DFT results

Compound	Symmetry	System	Functional	Remark	Result
Hf2Si2O5N2 with an amorphous structure	-	reaction Si-N + H2 → Si-H + H-N of one molecule with one Si-N bond, mean value for 3 representative bonds	rev-vdW-DF2 on r2SCAN+rVV10 geometries	the same calculation in r2SCAN+rVV10 missed its lab check on reaction energies; a learned potential made the glass; the search is unsure in glasses with a metal; many such bonds gave no path; at some sites the attacked bond doesn't fully break	energy of the product minus that of the free molecule plus the empty glass 1.24 eV
4H-SiC	P63mc	Mg on Si's site next to P on Si's site, 4H polytype, charge +1, spin 1, on the quasi-cubic site of Si and the quasi-cubic site of Si, about C1 symmetry, nucleus: P with 4 C at 1.75 to 1.83 Å, part of the defect, 3.79 Å from the atom with the most spin	HSE06	-	site spin magnetisation (Voronoi-cell integration) 0.001 electrons; p-projected spin magnetization within the atom's PAW sphere -0.001 electrons; d-projected spin magnetization within the atom's PAW sphere 0.002 electrons